| Formula | Symmetry | Theory | Shear modulus [GPa] | Young's modulus [GPa] | Poisson ratio | Density [g/cm³] | Hydrostatic bulk modulus [GPa] | Universal anisotropy index | lab value |
|---|---|---|---|---|---|---|---|---|---|
| tetragonal Sr₂Cu₄ZnGe₃ | P4̄m2 | r2SCAN | 38.5 | 99.2 | 0.29 | 6.47 | 78.0 | 0.71 | - |
| TmN | Fm-3m | r2SCAN | 149 | 354 | 0.19 | 11.1 | 188 | 0.00 | density = 10.84 g/cm³ (cubic, theoretical density) |
| monoclinic Y₆P₂SeS₃ | C2/m | r2SCAN | 58.2 | 144 | 0.24 | 4.80 | 90.7 | 0.85 | - |
| CsTlWS4 | P21/m | r²SCAN+rVV10 | 7.5 | 20.0 | 0.33 | 5.09 | 19.6 | 2.0 | - |
| monoclinic GaSe₂ | Pm | r²SCAN+rVV10 | 11.0 | 28.8 | 0.31 | 5.02 | 22.5 | 18 | - |
| orthorhombic NaH₂PO₄·2H₂O | P2₁2₁2₁ | r2SCAN | 13.7 | 35.2 | 0.28 | 1.96 | 25.0 | 0.84 | density = 1.91 g/cm³ (orthorhombic, 298 K) |
| orthorhombic Ti₃CoC | Cmcm | r2SCAN | 90.6 | 231 | 0.27 | 5.45 | 170 | 0.15 | - |
| cubic HfNiRhGa | F4̄3m | r2SCAN | 44.3 | 123 | 0.39 | 11.6 | 188 | 2.2 | - |